Computed values

Calculations on Ca2Pt7ZnP3 (space group I-4m2) with DFT (r2SCAN) yield a ΔE_f of -0.93 eV per atom. With r2SCAN+rVV10, we obtain for Rb2LiSbCl6 (space group Fm-3m) a frequency of the uppermost Cl NQR line of 10.3 MHz. Calculations on DyIrSi (space group Pnma) with DFT (r2SCAN) yield a C11 of 264 GPa, a C12 of 83.3 GPa, a C13 of 126 GPa, a C22 of 265 GPa, a C23 of 128 GPa and a C33 of 196 GPa. With DFT (r2SCAN), we obtain for B3AsO6 (space group C2) a valence-band separation E_v1 − E_v2 of 0.56 eV.